{"compound": "monoclinic Mo-Al compound MoAl5", "space_group": "C2/c, monoclinic", "method": "HSE", "density of states within about 0.4 eV of the Fermi energy [states/eV per atom]": 0.220}
{"compound": "Hf5N4", "space_group": "I4/m", "system": "(100) surface, 3.5 Å film", "method": "HSE", "remark": "doubtful: it includes the strain energy of another functional's geometry", "specific surface energy [J/m²]": 2.23}
{"compound": "monoclinic CsSiTe3", "space_group": "Cc, monoclinic", "system": "point defect Va_Cs (q = 0) (17-fold site), 40-atom simulation cell", "method": "HSE", "calculated largest gap near EF [eV]": 1.944, "calculated gap between the highest occupied and lowest unoccupied levels [eV]": 0.000}
{"compound": "orthorhombic V-Rh-Pt compound V2RhPt3", "space_group": "Pmm2, orthorhombic", "system": "(110) facet, 4.4 Å slab", "method": "WC", "remark": "doubtful: it includes the strain energy of another functional's geometry", "specific surface energy [J/m²]": 2.27}
{"compound": "orthorhombic Al3Au2PtZr2Hf", "space_group": "Amm2, orthorhombic", "system": "point defect In_Au, 1 of 8 replaced", "method": "PET-OMat-S (machine-learned potential)", "substitution energy [eV]": 1.39}
{"compound": "trigonal AlIn5P2As4", "space_group": "P3m1, trigonal", "system": "point defect Ti_In (site 2 of 5), doped with 5% titanium", "method": "TASK", "net spin magnetisation per cell [Bohr magnetons]": 1, "highest spin moment of any atom [Bohr magnetons]": 1.024}
{"compound": "Ni3In4", "space_group": "C2/m", "system": "(110) surface, 3.9 Å film", "method": "r2SCAN+rVV10", "vacuum work function [eV]": 3.88}
{"compound": "orthorhombic Mn6GeGa", "space_group": "Amm2, orthorhombic", "method": "DFT-LDA", "net magnetic moment μ [μ_B/atom]": 1.03}
{"compound": "AlTa4C3 MAX phase", "system": "point defect Cu_Al, doped with 25% copper", "method": "HSE", "density of states within about 0.4 eV of the Fermi energy [states/eV per atom]": 0.272}
{"compound": "trigonal Cs3As2Cl9", "space_group": "P-3m1, trigonal", "system": "point defect Ba_Cs (site 2 of 2), 1 of 6 replaced", "method": "r2SCAN+D3(BJ)-ATM", "calculated gap between the highest occupied and lowest unoccupied levels [eV]": 0.871}
{"compound": "orthorhombic sodium nickel oxide NaNiO2", "space_group": "Pmmn, orthorhombic", "system": "(100) facet, 11.2 Å slab", "method": "mBEEF", "density of states within about 0.2 eV of the Fermi energy [states/eV per atom]": 0.308, "DOS spin polarization near EF [%]": -13.38, "highest spin moment of any atom [Bohr magnetons]": 1.560}
{"compound": "rhombohedral Pt-Sn compound Pt2Sn3", "space_group": "R-3c, rhombohedral", "system": "(10-11) facet, 5.6 Å slab", "method": "HSE", "remark": "doubtful: it includes the strain energy of another functional's geometry", "specific surface energy [J/m²]": 0.75}